Relaxed structures from a DFT study of a neutral Si atom on In's site in clean InAs(001)-β2(2×4)

They can include metastable forms and reference structures, such as a clean host or a free molecule. Learned potentials proposed many of the starting structures, and made any amorphous part.

A slab (As88H24In75Si), relaxed in r2SCAN+rVV10 with the first 56 atoms held:
188
Lattice="17.2042 0 0 0 17.2042 0 0 0 30" pbc="T T F"
H 0.987 0 6
H 3.314 0 6
H 7.615 0 6
H 9.589 0 6
H 11.916 0 6
H 16.217 0 6
H 3.314 4.301 6
H 5.288 4.301 6
H 7.615 4.301 6
H 11.916 4.301 6
H 13.89 4.301 6
H 16.217 4.301 6
H 0.987 8.602 6
H 3.314 8.602 6
H 7.615 8.602 6
H 9.589 8.602 6
H 11.916 8.602 6
H 16.217 8.602 6
H 3.314 12.903 6
H 5.288 12.903 6
H 7.615 12.903 6
H 11.916 12.903 6
H 13.89 12.903 6
H 16.217 12.903 6
As 2.15 0 6.994
As 6.452 0 6.994
As 10.753 0 6.994
As 15.054 0 6.994
As 2.15 4.301 6.994
As 6.452 4.301 6.994
As 10.753 4.301 6.994
As 15.054 4.301 6.994
As 2.15 8.602 6.994
As 6.452 8.602 6.994
As 10.753 8.602 6.994
As 15.054 8.602 6.994
As 2.15 12.903 6.994
As 6.452 12.903 6.994
As 10.753 12.903 6.994
As 15.054 12.903 6.994
In 2.15 2.15 8.514
In 6.452 2.15 8.514
In 10.753 2.15 8.514
In 15.054 2.15 8.514
In 2.15 6.452 8.514
In 6.452 6.452 8.514
In 10.753 6.452 8.514
In 15.054 6.452 8.514
In 2.15 10.753 8.514
In 6.452 10.753 8.514
In 10.753 10.753 8.514
In 15.054 10.753 8.514
In 2.15 15.054 8.514
In 6.452 15.054 8.514
In 10.753 15.054 8.514
In 15.054 15.054 8.514
As 4.318 2.097 10.05
As 12.926 2.087 10.042
As 0.023 2.165 10.043
As 0.023 6.426 10.03
As 8.621 6.42 10.026
As 4.325 6.504 10.026
As 12.924 6.51 10.03
As 4.317 10.709 10.05
As 12.926 10.704 10.044
As 0.023 10.782 10.044
As 0.026 15.026 10.033
As 8.621 15.021 10.029
As 4.325 15.105 10.028
As 12.922 15.11 10.032
As 8.631 2.174 10.051
As 8.632 10.787 10.051
In 4.35 4.314 11.489
In 12.974 4.303 11.472
In 0.056 8.599 11.543
In 8.68 8.589 11.531
In 4.351 12.921 11.502
In 12.967 12.913 11.49
In 8.678 17.184 11.543
In 0.119 4.3 11.565
In 8.742 4.313 11.581
In 4.416 8.591 11.619
In 13.039 8.601 11.63
In 0.127 12.911 11.582
In 8.743 12.92 11.593
In 0.065 17.191 11.556
In 4.419 17.186 11.63
In 13.031 17.193 11.642
As 6.522 4.29 12.999
As 15.123 4.319 13.003
As 6.523 12.902 13.015
As 15.124 12.936 13.013
As 2.248 4.34 13.076
As 10.892 4.339 13.074
As 2.219 8.564 13.091
As 6.57 8.608 13.122
As 10.829 8.564 13.09
As 2.256 12.954 13.101
As 10.884 12.953 13.1
As 2.227 17.159 13.111
As 6.57 17.197 13.137
As 10.822 17.159 13.111
As 15.172 8.577 13.157
As 15.172 17.156 13.158
In 2.288 2.171 14.535
In 10.791 2.171 14.535
In 15.14 2.193 14.542
In 2.281 10.765 14.534
In 10.797 10.765 14.533
In 6.537 2.193 14.584
In 6.537 6.403 14.55
In 15.139 6.38 14.64
In 6.538 10.797 14.588
In 15.141 10.818 14.555
In 6.539 15.001 14.592
In 2.124 6.433 14.674
In 10.953 6.432 14.673
In 2.15 15.041 14.723
In 10.929 15.04 14.722
In 15.14 14.978 14.678
As 0.134 2.196 15.993
As 12.945 2.178 15.995
As 0.138 10.827 16.008
As 12.942 10.809 16.008
As 4.404 2.231 16.117
As 8.674 2.242 16.113
As 4.371 6.373 16.062
As 8.705 6.362 16.059
As 4.398 10.825 16.117
As 8.681 10.838 16.116
As 4.392 14.986 16.13
As 8.689 14.975 16.128
As 0.003 6.402 16.29
As 13.073 6.41 16.291
As 0.012 15.002 16.325
As 13.067 15.009 16.326
In 4.308 8.578 17.445
In 8.768 8.578 17.428
In 4.361 0.008 17.504
In 8.721 0.009 17.488
In 16.971 8.745 17.549
In 13.293 0.14 17.602
In 16.995 0.144 17.588
In 13.315 8.742 17.565
In 13.204 4.138 17.727
In 17.083 4.141 17.742
In 4.438 4.335 17.738
In 8.641 4.333 17.746
In 13.178 12.746 17.787
In 17.112 12.749 17.801
In 4.437 12.906 17.772
In 8.652 12.907 17.783
As 6.545 0.117 18.931
As 6.542 8.539 18.859
As 2.08 8.61 18.916
As 10.991 8.608 18.905
As 2.113 17.188 18.939
As 10.963 17.189 18.932
As 2.214 4.229 19.244
As 10.875 4.229 19.244
As 15.148 0.883 19.34
As 15.148 9.465 19.332
As 2.245 12.875 19.333
As 10.849 12.873 19.335
As 15.139 3.373 19.387
As 15.141 11.953 19.407
As 6.541 12.923 19.443
As 6.538 4.515 19.477
In 2.898 6.545 20.245
In 10.188 6.544 20.246
In 2.912 1.962 20.423
In 10.18 1.963 20.426
In 2.938 10.559 20.42
In 10.16 10.555 20.425
In 2.906 15.203 20.438
In 10.176 15.202 20.43
Si 6.543 6.811 20.457
In 6.546 10.493 20.683
In 6.544 15.378 20.727
In 6.546 1.98 20.826
As 4.713 7.205 22.009
As 8.372 7.204 22.009
As 4.533 9.673 22.273
As 8.557 9.673 22.272
As 4.439 1.262 22.385
As 8.651 1.26 22.386
As 4.467 15.989 22.357
As 8.624 15.987 22.357

A slab (As88H24In75Si, net moment 1 μB), relaxed in r2SCAN+rVV10 with the first 56 atoms held:
188
Lattice="17.2042 0 0 0 17.2042 0 0 0 30" pbc="T T F"
H 0.987 0 6
H 3.314 0 6
H 7.615 0 6
H 9.589 0 6
H 11.916 0 6
H 16.217 0 6
H 3.314 4.301 6
H 5.288 4.301 6
H 7.615 4.301 6
H 11.916 4.301 6
H 13.89 4.301 6
H 16.217 4.301 6
H 0.987 8.602 6
H 3.314 8.602 6
H 7.615 8.602 6
H 9.589 8.602 6
H 11.916 8.602 6
H 16.217 8.602 6
H 3.314 12.903 6
H 5.288 12.903 6
H 7.615 12.903 6
H 11.916 12.903 6
H 13.89 12.903 6
H 16.217 12.903 6
As 2.15 0 6.994
As 6.452 0 6.994
As 10.753 0 6.994
As 15.054 0 6.994
As 2.15 4.301 6.994
As 6.452 4.301 6.994
As 10.753 4.301 6.994
As 15.054 4.301 6.994
As 2.15 8.602 6.994
As 6.452 8.602 6.994
As 10.753 8.602 6.994
As 15.054 8.602 6.994
As 2.15 12.903 6.994
As 6.452 12.903 6.994
As 10.753 12.903 6.994
As 15.054 12.903 6.994
In 2.15 2.15 8.514
In 6.452 2.15 8.514
In 10.753 2.15 8.514
In 15.054 2.15 8.514
In 2.15 6.452 8.514
In 6.452 6.452 8.514
In 10.753 6.452 8.514
In 15.054 6.452 8.514
In 2.15 10.753 8.514
In 6.452 10.753 8.514
In 10.753 10.753 8.514
In 15.054 10.753 8.514
In 2.15 15.054 8.514
In 6.452 15.054 8.514
In 10.753 15.054 8.514
In 15.054 15.054 8.514
As 4.316 2.096 10.047
As 12.928 2.095 10.042
As 0.022 2.167 10.043
As 8.632 2.175 10.05
As 0.022 6.427 10.03
As 8.622 6.419 10.025
As 4.324 6.503 10.024
As 12.925 6.51 10.027
As 4.317 10.709 10.048
As 12.928 10.703 10.043
As 0.022 10.778 10.044
As 8.632 10.783 10.05
As 0.021 15.026 10.033
As 8.623 15.02 10.026
As 4.325 15.103 10.025
As 12.926 15.112 10.03
In 4.343 4.313 11.486
In 12.976 4.309 11.476
In 0.058 8.597 11.548
In 8.677 8.586 11.534
In 4.353 12.921 11.501
In 12.978 12.914 11.485
In 8.679 17.184 11.539
In 0.12 4.302 11.567
In 8.741 4.314 11.582
In 4.413 8.591 11.618
In 13.041 8.598 11.63
In 0.115 12.908 11.58
In 8.743 12.918 11.589
In 0.053 17.192 11.557
In 4.417 17.185 11.627
In 13.041 17.198 11.636
As 6.514 4.286 12.987
As 15.127 4.328 13.006
As 6.525 12.9 13.008
As 15.122 12.928 13.028
As 2.245 4.344 13.077
As 10.893 4.342 13.07
As 2.219 8.556 13.093
As 6.564 8.607 13.116
As 10.832 8.559 13.085
As 2.248 12.95 13.084
As 10.894 12.953 13.08
As 2.218 17.147 13.097
As 6.57 17.196 13.127
As 10.833 17.156 13.094
As 15.172 8.58 13.159
As 15.167 17.185 13.174
In 2.269 2.158 14.514
In 10.802 2.165 14.517
In 6.512 6.397 14.54
In 2.278 10.768 14.522
In 10.808 10.769 14.514
In 6.541 2.193 14.579
In 15.13 2.225 14.577
In 15.155 6.385 14.649
In 6.541 10.795 14.587
In 15.134 10.808 14.582
In 6.547 15.002 14.583
In 2.141 6.431 14.695
In 10.942 6.432 14.68
In 2.152 15.029 14.713
In 10.936 15.037 14.703
In 15.142 14.991 14.671
As 0.138 2.227 16.006
As 12.926 2.235 16.021
As 8.681 6.353 16.032
As 0.144 10.816 16.01
As 12.927 10.788 16.026
As 4.383 2.201 16.074
As 8.694 2.248 16.081
As 4.376 6.368 16.088
As 4.39 10.817 16.092
As 8.702 10.839 16.084
As 4.393 14.962 16.109
As 8.705 14.977 16.106
As 0.013 6.415 16.305
As 13.081 6.423 16.278
As 0.014 15.014 16.313
As 13.067 15.031 16.313
In 8.692 8.571 17.395
In 8.73 0.021 17.452
In 4.332 8.591 17.465
In 4.358 17.193 17.472
In 13.284 0.169 17.589
In 17.001 0.159 17.58
In 13.292 8.727 17.608
In 17.004 8.753 17.592
In 4.424 4.278 17.715
In 8.613 4.337 17.726
In 13.162 4.198 17.783
In 17.104 4.165 17.779
In 13.183 12.761 17.759
In 17.124 12.756 17.78
In 4.473 12.884 17.757
In 8.643 12.903 17.75
As 6.543 8.591 18.838
As 10.959 0.107 18.917
As 10.921 8.459 18.865
As 2.116 8.596 18.948
As 2.117 17.202 18.918
As 6.551 17.188 18.877
As 15.146 0.892 19.325
As 2.241 4.282 19.286
As 10.795 4.5 19.287
As 15.147 9.484 19.337
As 2.262 12.868 19.289
As 10.858 12.884 19.277
As 15.13 3.386 19.393
As 6.522 4.246 19.37
As 15.144 11.98 19.387
As 6.571 12.869 19.439
In 2.912 1.979 20.413
In 10.186 2.125 20.425
In 2.936 6.587 20.404
Si 10.608 6.681 20.4
In 10.229 10.526 20.355
In 2.96 10.574 20.423
In 2.904 15.194 20.387
In 10.228 15.254 20.371
In 6.608 6.645 20.596
In 6.547 1.868 20.708
In 6.627 10.433 20.708
In 6.571 15.295 20.705
As 8.881 7.152 21.962
As 4.474 1.215 22.325
As 8.633 1.265 22.321
As 4.575 7.317 22.275
As 8.74 9.619 22.254
As 4.55 9.8 22.315
As 4.476 15.938 22.302
As 8.661 15.987 22.298

A slab (As88H24In75Si, net moment 1 μB), relaxed in r2SCAN+rVV10 with the first 56 atoms held:
188
Lattice="17.2042 0 0 0 17.2042 0 0 0 30" pbc="T T F"
H 0.987 0 6
H 3.314 0 6
H 7.615 0 6
H 9.589 0 6
H 11.916 0 6
H 16.217 0 6
H 3.314 4.301 6
H 5.288 4.301 6
H 7.615 4.301 6
H 11.916 4.301 6
H 13.89 4.301 6
H 16.217 4.301 6
H 0.987 8.602 6
H 3.314 8.602 6
H 7.615 8.602 6
H 9.589 8.602 6
H 11.916 8.602 6
H 16.217 8.602 6
H 3.314 12.903 6
H 5.288 12.903 6
H 7.615 12.903 6
H 11.916 12.903 6
H 13.89 12.903 6
H 16.217 12.903 6
As 2.15 0 6.994
As 6.452 0 6.994
As 10.753 0 6.994
As 15.054 0 6.994
As 2.15 4.301 6.994
As 6.452 4.301 6.994
As 10.753 4.301 6.994
As 15.054 4.301 6.994
As 2.15 8.602 6.994
As 6.452 8.602 6.994
As 10.753 8.602 6.994
As 15.054 8.602 6.994
As 2.15 12.903 6.994
As 6.452 12.903 6.994
As 10.753 12.903 6.994
As 15.054 12.903 6.994
In 2.15 2.15 8.514
In 6.452 2.15 8.514
In 10.753 2.15 8.514
In 15.054 2.15 8.514
In 2.15 6.452 8.514
In 6.452 6.452 8.514
In 10.753 6.452 8.514
In 15.054 6.452 8.514
In 2.15 10.753 8.514
In 6.452 10.753 8.514
In 10.753 10.753 8.514
In 15.054 10.753 8.514
In 2.15 15.054 8.514
In 6.452 15.054 8.514
In 10.753 15.054 8.514
In 15.054 15.054 8.514
As 4.318 2.104 10.049
As 12.928 2.096 10.045
As 0.02 2.173 10.046
As 0.022 6.422 10.029
As 8.622 6.416 10.025
As 4.324 6.498 10.023
As 12.925 6.506 10.028
As 4.316 10.704 10.048
As 12.927 10.698 10.043
As 0.022 10.773 10.044
As 8.632 10.779 10.05
As 0.023 15.033 10.029
As 8.622 15.023 10.025
As 4.323 15.111 10.022
As 12.925 15.113 10.028
As 8.632 2.177 10.051
In 4.355 4.317 11.501
In 12.977 4.308 11.485
In 0.058 8.588 11.549
In 8.677 8.581 11.535
In 4.344 12.924 11.488
In 12.976 12.913 11.477
In 8.68 17.186 11.54
In 0.115 4.305 11.578
In 8.743 4.314 11.588
In 4.412 8.582 11.619
In 13.04 8.593 11.631
In 0.12 12.911 11.567
In 8.741 12.918 11.582
In 0.053 17.196 11.556
In 4.418 17.192 11.625
In 13.04 17.198 11.637
As 6.526 4.296 13.009
As 15.121 4.334 13.026
As 6.515 12.909 12.988
As 15.127 12.934 13.007
As 6.57 0 13.126
As 10.893 4.343 13.081
As 2.248 4.35 13.081
As 10.831 8.547 13.086
As 2.218 8.553 13.094
As 6.563 8.588 13.116
As 2.245 12.956 13.077
As 10.893 12.953 13.071
As 2.219 17.166 13.095
As 10.833 17.153 13.095
As 15.172 8.571 13.159
As 15.168 17.168 13.173
In 2.285 2.172 14.527
In 10.805 2.161 14.521
In 2.268 10.77 14.513
In 6.513 10.796 14.547
In 10.811 10.765 14.5
In 6.546 2.192 14.59
In 15.14 2.209 14.569
In 6.545 6.4 14.583
In 15.151 10.814 14.552
In 6.542 15.003 14.572
In 2.147 6.431 14.704
In 10.935 6.429 14.698
In 15.139 6.393 14.678
In 2.14 15.043 14.695
In 10.934 15.03 14.702
In 15.132 14.973 14.676
As 0.145 2.225 16.005
As 12.937 2.186 16.012
As 0.14 10.823 16.006
As 8.674 10.839 16.025
As 12.949 10.794 15.982
As 4.397 2.233 16.097
As 8.701 2.219 16.095
As 4.386 6.375 16.101
As 8.706 6.364 16.102
As 4.379 10.826 16.075
As 8.698 14.95 16.094
As 4.38 14.993 16.085
As 0.015 6.419 16.313
As 13.059 6.424 16.32
As 0.011 15.013 16.307
As 13.058 14.989 16.324
In 8.699 8.635 17.413
In 4.359 0.007 17.471
In 4.334 8.608 17.461
In 8.732 17.181 17.454
In 13.289 0.127 17.596
In 17.003 0.155 17.574
In 13.293 8.763 17.597
In 17.006 8.761 17.592
In 8.643 4.29 17.75
In 4.422 12.912 17.713
In 8.605 12.856 17.723
In 13.186 4.149 17.758
In 17.122 4.163 17.779
In 4.472 4.306 17.758
In 13.154 12.712 17.779
In 17.102 12.76 17.78
As 6.54 8.616 18.839
As 2.118 0.021 18.917
As 6.551 0.019 18.876
As 2.119 8.627 18.946
As 10.93 8.75 18.883
As 10.965 17.114 18.917
As 15.152 0.878 19.325
As 2.26 4.302 19.289
As 10.859 4.28 19.276
As 15.148 9.481 19.339
As 10.78 12.666 19.282
As 2.24 12.889 19.284
As 15.148 3.372 19.386
As 6.57 4.309 19.439
As 15.135 11.975 19.398
As 6.517 12.931 19.371
In 10.237 6.651 20.332
In 10.214 1.934 20.399
In 2.918 1.998 20.416
In 2.942 6.618 20.396
Si 10.593 10.509 20.427
In 2.957 10.606 20.426
In 10.19 15.065 20.388
In 2.894 15.213 20.382
In 6.605 10.541 20.616
In 6.57 1.889 20.726
In 6.618 6.752 20.688
In 6.542 15.318 20.686
As 8.871 10.015 21.983
As 8.738 7.543 22.233
As 4.481 1.23 22.324
As 8.654 1.178 22.319
As 4.537 7.371 22.296
As 4.578 9.853 22.298
As 8.634 15.901 22.297
As 4.464 15.953 22.302

A slab (As88H24In75Si), relaxed in r2SCAN+rVV10 with the first 56 atoms held:
188
Lattice="17.2042 0 0 0 17.2042 0 0 0 30" pbc="T T F"
H 0.987 0 6
H 3.314 0 6
H 7.615 0 6
H 9.589 0 6
H 11.916 0 6
H 16.217 0 6
H 3.314 4.301 6
H 5.288 4.301 6
H 7.615 4.301 6
H 11.916 4.301 6
H 13.89 4.301 6
H 16.217 4.301 6
H 0.987 8.602 6
H 3.314 8.602 6
H 7.615 8.602 6
H 9.589 8.602 6
H 11.916 8.602 6
H 16.217 8.602 6
H 3.314 12.903 6
H 5.288 12.903 6
H 7.615 12.903 6
H 11.916 12.903 6
H 13.89 12.903 6
H 16.217 12.903 6
As 2.15 0 6.994
As 6.452 0 6.994
As 10.753 0 6.994
As 15.054 0 6.994
As 2.15 4.301 6.994
As 6.452 4.301 6.994
As 10.753 4.301 6.994
As 15.054 4.301 6.994
As 2.15 8.602 6.994
As 6.452 8.602 6.994
As 10.753 8.602 6.994
As 15.054 8.602 6.994
As 2.15 12.903 6.994
As 6.452 12.903 6.994
As 10.753 12.903 6.994
As 15.054 12.903 6.994
In 2.15 2.15 8.514
In 6.452 2.15 8.514
In 10.753 2.15 8.514
In 15.054 2.15 8.514
In 2.15 6.452 8.514
In 6.452 6.452 8.514
In 10.753 6.452 8.514
In 15.054 6.452 8.514
In 2.15 10.753 8.514
In 6.452 10.753 8.514
In 10.753 10.753 8.514
In 15.054 10.753 8.514
In 2.15 15.054 8.514
In 6.452 15.054 8.514
In 10.753 15.054 8.514
In 15.054 15.054 8.514
As 0.023 2.173 10.043
As 0.023 6.425 10.028
As 8.621 6.413 10.022
As 4.324 6.496 10.024
As 12.924 6.504 10.028
As 4.317 10.709 10.048
As 12.926 10.702 10.042
As 0.023 10.776 10.043
As 8.631 10.786 10.047
As 0.024 15.03 10.028
As 8.622 15.021 10.027
As 4.328 15.096 10.034
As 12.921 15.101 10.037
As 4.321 2.107 10.057
As 12.923 2.105 10.052
As 8.632 2.181 10.054
In 4.361 4.322 11.513
In 12.962 4.318 11.502
In 0.059 8.592 11.545
In 8.674 8.584 11.516
In 4.357 12.911 11.514
In 12.96 12.901 11.501
In 0.064 17.196 11.548
In 8.681 17.187 11.537
In 0.123 4.307 11.571
In 8.745 4.317 11.59
In 4.399 8.586 11.608
In 13.054 8.595 11.618
In 0.123 12.911 11.569
In 8.742 12.919 11.586
In 4.42 17.188 11.624
In 13.042 17.197 11.631
As 6.539 4.315 13.031
As 15.127 4.329 13.013
As 6.538 12.884 13.027
As 15.127 12.938 13.009
As 2.25 4.346 13.089
As 10.872 4.371 13.116
As 10.834 8.548 13.06
As 2.217 8.552 13.098
As 6.559 8.598 13.096
As 2.247 12.947 13.092
As 10.868 12.921 13.113
As 2.224 17.153 13.097
As 6.574 17.201 13.128
As 10.833 17.155 13.093
As 15.175 8.571 13.157
As 15.177 17.175 13.154
In 2.279 2.159 14.524
In 10.811 2.162 14.519
In 10.793 10.714 14.53
In 2.262 10.761 14.526
In 15.153 10.815 14.544
In 6.541 2.193 14.584
In 15.154 2.207 14.556
In 6.523 6.438 14.581
In 6.523 10.761 14.581
In 6.539 15.004 14.578
In 2.134 6.433 14.705
In 15.149 6.384 14.659
In 10.934 6.481 14.715
In 2.142 15.035 14.71
In 10.941 15.034 14.699
In 15.154 14.991 14.66
As 0.145 2.209 16.009
As 12.953 2.196 15.996
As 0.13 10.807 16.019
As 12.943 10.829 15.978
As 4.394 2.211 16.091
As 8.698 2.258 16.083
As 4.38 6.362 16.106
As 4.384 10.837 16.092
As 8.701 14.943 16.092
As 4.387 14.985 16.102
As 8.679 6.558 16.169
As 8.669 10.649 16.157
As 0.007 6.401 16.317
As 13.069 6.408 16.301
As 0.012 15.005 16.318
As 13.078 15.03 16.297
In 4.392 8.604 17.436
Si 8.662 8.607 17.415
In 4.354 -0.001 17.488
In 8.735 0.001 17.457
In 13.23 8.759 17.535
In 17.005 0.146 17.588
In 13.303 0.151 17.591
In 16.976 8.739 17.59
In 4.452 4.279 17.746
In 8.66 4.339 17.742
In 13.194 12.772 17.745
In 4.444 12.916 17.746
In 8.652 12.861 17.742
In 13.2 4.14 17.755
In 17.121 4.143 17.783
In 17.108 12.749 17.788
As 10.702 8.616 18.665
As 6.719 8.606 18.76
As 2.119 0.013 18.941
As 6.556 0.003 18.885
As 10.97 0.009 18.906
As 2.142 8.621 18.903
As 15.153 0.877 19.338
As 2.253 4.277 19.291
As 10.87 4.279 19.261
As 15.072 9.465 19.32
As 2.245 12.899 19.294
As 10.867 12.9 19.255
As 15.149 3.367 19.398
As 6.57 4.274 19.4
As 15.121 11.955 19.39
As 6.562 12.909 19.4
In 2.947 6.602 20.343
In 10.164 6.596 20.3
In 10.164 10.604 20.331
In 2.934 1.985 20.436
In 10.196 1.982 20.422
In 2.972 10.602 20.375
In 2.912 15.214 20.411
In 10.203 15.212 20.392
In 6.677 6.683 20.629
In 6.676 10.508 20.648
In 6.578 1.875 20.734
In 6.573 15.315 20.713
As 4.603 7.348 22.192
As 4.612 9.823 22.221
As 4.501 1.224 22.348
As 8.716 7.358 22.296
As 8.715 9.825 22.316
As 4.493 15.949 22.327
As 8.653 15.947 22.331
As 8.651 1.22 22.351

A slab (As88H24In75Si), relaxed in r2SCAN+rVV10 with the first 56 atoms held:
188
Lattice="17.2042 0 0 0 17.2042 0 0 0 30" pbc="T T F"
H 0.987 0 6
H 3.314 0 6
H 7.615 0 6
H 9.589 0 6
H 11.916 0 6
H 16.217 0 6
H 3.314 4.301 6
H 5.288 4.301 6
H 7.615 4.301 6
H 11.916 4.301 6
H 13.89 4.301 6
H 16.217 4.301 6
H 0.987 8.602 6
H 3.314 8.602 6
H 7.615 8.602 6
H 9.589 8.602 6
H 11.916 8.602 6
H 16.217 8.602 6
H 3.314 12.903 6
H 5.288 12.903 6
H 7.615 12.903 6
H 11.916 12.903 6
H 13.89 12.903 6
H 16.217 12.903 6
As 2.15 0 6.994
As 6.452 0 6.994
As 10.753 0 6.994
As 15.054 0 6.994
As 2.15 4.301 6.994
As 6.452 4.301 6.994
As 10.753 4.301 6.994
As 15.054 4.301 6.994
As 2.15 8.602 6.994
As 6.452 8.602 6.994
As 10.753 8.602 6.994
As 15.054 8.602 6.994
As 2.15 12.903 6.994
As 6.452 12.903 6.994
As 10.753 12.903 6.994
As 15.054 12.903 6.994
In 2.15 2.15 8.514
In 6.452 2.15 8.514
In 10.753 2.15 8.514
In 15.054 2.15 8.514
In 2.15 6.452 8.514
In 6.452 6.452 8.514
In 10.753 6.452 8.514
In 15.054 6.452 8.514
In 2.15 10.753 8.514
In 6.452 10.753 8.514
In 10.753 10.753 8.514
In 15.054 10.753 8.514
In 2.15 15.054 8.514
In 6.452 15.054 8.514
In 10.753 15.054 8.514
In 15.054 15.054 8.514
As 4.318 2.095 10.05
As 12.925 2.091 10.044
As 0.022 2.171 10.042
As 8.631 2.173 10.049
As 0.023 6.428 10.027
As 8.621 6.424 10.024
As 4.326 6.508 10.026
As 12.923 6.513 10.03
As 12.923 10.69 10.05
As 0.022 10.779 10.04
As 0.023 15.023 10.025
As 8.622 15.021 10.028
As 4.329 15.111 10.033
As 12.92 15.119 10.036
As 4.321 10.697 10.056
As 8.632 10.779 10.054
In 4.336 4.316 11.481
In 12.982 4.308 11.469
In 0.058 8.598 11.541
In 8.679 8.584 11.543
In 4.355 12.919 11.494
In 12.977 12.911 11.476
In 0.058 17.188 11.54
In 8.677 17.185 11.54
In 0.12 4.307 11.563
In 8.738 4.315 11.57
In 4.431 8.581 11.64
In 0.124 12.908 11.571
In 8.744 12.917 11.588
In 4.428 17.194 11.642
In 13.023 0 11.653
In 13.026 8.588 11.653
As 6.516 4.295 12.983
As 15.127 4.332 13.004
As 6.526 12.897 13.007
As 15.129 12.933 13.007
As 2.244 4.348 13.079
As 10.886 4.352 13.064
As 10.811 8.533 13.128
As 2.219 8.564 13.09
As 10.895 12.949 13.08
As 2.252 12.952 13.08
As 2.216 17.146 13.092
As 10.806 17.177 13.128
As 6.587 0.009 13.156
As 6.588 8.58 13.157
As 15.175 8.581 13.156
As 15.175 17.164 13.154
In 2.253 2.157 14.504
In 10.794 2.205 14.537
In 15.154 2.204 14.535
In 2.277 10.773 14.522
In 10.81 10.768 14.521
In 6.518 2.225 14.589
In 6.518 6.364 14.585
In 15.151 6.39 14.646
In 6.54 10.796 14.589
In 15.156 10.82 14.559
In 6.539 14.997 14.585
In 2.125 6.441 14.685
In 10.936 6.395 14.723
In 2.142 15.029 14.708
In 10.94 15.031 14.704
In 15.156 14.98 14.665
As 0.131 2.22 16.008
As 12.951 2.175 15.976
As 0.147 10.831 16.014
As 12.953 10.811 15.998
As 4.366 2.193 16.072
As 4.362 6.393 16.084
As 4.389 10.834 16.093
As 8.699 10.809 16.088
As 4.382 14.958 16.105
As 8.702 14.981 16.099
As 8.667 2.374 16.171
As 8.675 6.206 16.179
As 0.007 6.417 16.305
As 13.08 6.424 16.293
As 0.016 15.011 16.322
As 13.079 15.006 16.302
In 8.735 0.028 17.458
In 4.339 8.613 17.465
In 8.738 8.56 17.454
In 4.335 17.184 17.468
In 13.312 0.133 17.573
In 17.001 0.155 17.586
Si 8.622 4.288 17.647
In 13.318 8.757 17.575
In 17.008 8.759 17.58
In 13.16 4.143 17.695
In 4.454 4.29 17.669
In 17.098 4.165 17.772
In 13.196 12.751 17.769
In 17.129 12.759 17.801
In 4.451 12.894 17.77
In 8.651 12.893 17.76
As 6.551 8.645 18.847
As 2.114 0.003 18.94
As 2.119 8.617 18.937
As 10.98 8.616 18.881
As 6.547 17.157 18.851
As 10.978 17.189 18.883
As 10.616 4.273 19.013
As 2.274 4.281 19.247
As 6.712 4.284 19.183
As 15.136 0.894 19.329
As 15.155 9.477 19.335
As 2.26 12.885 19.328
As 10.864 12.88 19.289
As 15.095 3.385 19.377
As 15.15 11.968 19.403
As 6.56 12.886 19.44
In 10.134 1.973 20.32
In 10.143 6.598 20.285
In 2.941 1.997 20.393
In 2.92 6.589 20.362
In 2.951 10.577 20.443
In 10.212 10.577 20.424
In 2.928 15.214 20.419
In 10.216 15.199 20.395
In 6.61 1.883 20.617
In 6.609 6.694 20.592
In 6.592 10.479 20.734
In 6.585 15.3 20.716
As 4.548 1.291 22.286
As 8.648 1.257 22.299
As 4.541 7.269 22.258
As 8.654 7.296 22.272
As 4.528 9.747 22.328
As 8.666 9.772 22.335
As 4.517 16.016 22.31
As 8.667 15.985 22.316
